DFT results

ZrO₂ in the polar orthorhombic Pca2_1 structure with Al replacing 6.25% and Ge replacing 3.12% of the cations, charge-balanced by vacancies on 1.56% of the O sites, stress-free, single Zr₂₉Al₂GeO₆₃ special quasirandom structure, lowest-barrier path found without constraints for polarization reversal in 32 formula units by DFT-LDA (remark: not checked against measurements; the polar phase is strongly distorted; may be too low) => switching barrier 69.3 meV per formula unit
amorphous indium gallium zinc oxide with an atomic ratio of In:Ga:Zn = 1:2:1, O atom (neighbours Ga at 1.85 Å (which has 4 O), Ga at 1.85 Å (4 O), Ga at 2.04 Å (6 O); 2.68 Å from the defect) at an O vacancy (charge +2; the missing O was bonded to 2 In and 1 Ga; nearest metals In at 2.4 Å, Ga at 2.6 Å, Ga at 2.8 Å, In at 3.0 Å and Ga at 3.2 Å), convolved with a 1 eV broadening function, energies calibrated on the observed peak of ZnO by r2SCAN with half a core hole (remark: such values missed their lab check; a learned potential made the glass) => onset of the O K-edge absorption (where the cross-section reaches 0.25 Mb) 532.57 eV, centroid of the O K-edge absorption (over 528 to 548 eV) 539.18 eV, peak energy of the O K-edge absorption (1st of 2 peaks) 535.8 eV, peak energy of the O K-edge absorption (2nd of 2 peaks) 543.0 eV
gas-phase dissociation GaMe3(PH3) → GaMe2(PH3) + CH3 by CCSD(T)//ωB97X-D3(BJ) (remark: not checked against measurements) => bond dissociation energy at 0 K 3.27 eV
GeSi3 [P-4m2], interstitial Au, an ordered alloy, with the pure elements as reservoirs by rev-vdW-DF2 with HSE06 band edges (remark: a lower state may be missing; not checked against measurements) => formation energy with Fermi level in mid gap 2.68 eV, most stable charge with Fermi level in mid gap 1 e
bare, unpassivated (1̄11) surface of the monoclinic polymorph of ZrO₂, O atom (in ClMoO2; bonded to Mo, and to Zr of the surface; one of 2 alike) of the adsorbed product of the step MoO2Cl2 → MoO2Cl* + Cl*, adsorbed at an areal density of 0.75/nm² by PBEsol ΔSCF on r2SCAN+rVV10 geometries (remark: its lab check passed, but had no case like this; the product may have lower forms) => core-level O 1s binding energy (from the vacuum level of the adsorbate-free surface, calibrated to one measured line) 536.34 eV, core-level O 1s binding-energy shift (relative to the substrate's own line) 1.00 eV
Pt [Fm-3m], free-standing 1.13 nm thick (111) film, 5 atomic layers, 300 K, current along [10-1] by r2SCAN on rescaled PBEsol geometries (remark: not checked against measurements) => ballistic conductance per width 27.4 G₀/nm, ballistic conductance per cross-sectional area 1.87 ×10¹⁵ S/m², ratio to the bulk's ballistic conductance per area 0.918, ratio to the bulk's conductivity (at the same constant relaxation time) 0.703
a 5-layer stack of BN in Ab Bc Ab Bc Ca stacking, sites lettered from the bottom, anions in capitals by r2SCAN+rVV10 => spacing between the facing atomic planes of layers 1 and 2 (from the bottom) 3.277 Å, spacing between the facing atomic planes of layers 2 and 3 (from the bottom) 3.261 Å, spacing between the facing atomic planes of layers 3 and 4 (from the bottom) 3.262 Å, spacing between the facing atomic planes of layers 4 and 5 (from the bottom) 3.277 Å
polar orthorhombic (Pca21) ZrO2 with Sc on 6.25% of the cation sites and compensating vacancies on 1.56% of the O sites, (001) film at -2% biaxial strain, one quasi-random Zr30Sc2O63 cell, uniform polarization reversal with oxygen crossing the cation planes, through Pbcm by r2SCAN+rVV10 (remark: not checked against measurements) => energy of the reversed state relative to the start, with the dopants left in place 1.4 meV per formula unit, spontaneous polarization (half the charge switched along c) 65.1 μC/cm²
Mo(CO)(NO)* → Mo(NO)* + CO* on Mo(111) by harmonic transition-state theory on rev-vdW-DF2 (remark: this method missed its lab check on barriers) => log10 of the forward rate constant in s⁻¹ (200 °C) 6.9, log10 of the forward rate constant in s⁻¹ (300 °C) 7.9, log10 of the forward rate constant in s⁻¹ (400 °C) 8.6, log10 of the backward rate constant in s⁻¹ (300 °C, per site at unit coverages) 9.2
AlH(CH₃) on Al/Sc-terminated Al₃Sc(111) by rev-vdW-DF2 (remark: some starts fell apart, so it may be short-lived) => shortest bond from adsorbate Al to surface Al 2.70 Å, shortest bond from adsorbate Al to surface Sc 2.72 Å, shortest bond from adsorbate H to surface Sc 2.03 Å, Al-C bond length within the adsorbate 1.96 Å, C-H bond length within the adsorbate 1.10 Å, Al-H bond length within the adsorbate 1.68 Å
amorphous indium gallium zinc oxide with an atomic ratio of In:Ga:Zn = 4:2:3, O atom (bonded to 3 In and 1 Zn; 3.08 Å from the defect) at an O vacancy (charge 0; the missing O was bonded to 4 In; nearest metals In at 2.2 Å, In at 2.2 Å, In at 2.4 Å, In at 2.4 Å and In at 3.1 Å) by r²SCAN (remark: such values missed their lab check; a learned potential made the glass; the sign means little, as η is near 1) => quadrupole coupling C_Q of ¹⁷O -1.85 MHz, field-gradient asymmetry η 0.96
PH₃ surface species on tetragonal MoSi₂(110) with Mo and Si in the outermost layer by detailed balance with unit sticking on RPBE//rev-vdW-DF2 (remark: the same calculation in rev-vdW-DF2 missed its lab check on binding energies) => log10 of the desorption rate constant in s⁻¹ (200 °C) 5.7, log10 of the desorption rate constant in s⁻¹ (300 °C) 7.4, log10 of the desorption rate constant in s⁻¹ (400 °C) 8.5